crystal & symmetry & case & theory & remark & result \\
\hline
orthorhombic ZrSnTe$_{4}$ & #74 & (110)-oriented surface, 11.2-Å-thick slab & r2SCAN+SOC & - & ionization energy 5.35 eV \\
monoclinic Ga$_{2}$Al$_{3}$PSb$_{3}$As & #5 & - & DFT-PBEsol & doubtful: it relaxed to a cell whose proportions differ from the given one's by over 8% & ΔH$_{f}$ -0.20 eV atom⁻¹ \\
monoclinic Sn$_{2}$GeSi$_{3}$C$_{2}$ & #6 & - & DFT-PBEsol & - & atomic volume 18.1 A^3/atom \\
orthorhombic La$_{3}$Pd$_{2}$Ge$_{2}$ & #71 & - & SG4 & - & electronic density of states near the Fermi level (within about 0.4 eV) 0.843 states/eV per atom \\
Ti2Sn3SSe9 & P1 & Br substituting for Se (site 6 of 9), 1 in 18 & DFT (LDA) & doubtful: it includes the strain energy of another functional's geometry & substitution energy E$_{sub}$ -1.28 eV \\
Y2Co4Si3P & P4mm & neutral Si vacancy (site 3 of 3), 40-atom cell & DFT-PBEsol & - & average displacement of first-nearest-neighbor atoms away from the defect site -0.032 Å; maximum host-atom displacement Δr$_{max}$ 0.074 Å \\
MgZr$_{2}$ & - & (10$\bar{1}$1) slab, roughly 14 Å in thickness, outermost Mg sites occupied by In & DFT-HSE06 & - & electron work function 3.87 eV \\
AgCa$_{2}$N & No. 63 & - & DFT-r2SCAN & - & atomic volume 20.3 A^3/atom \\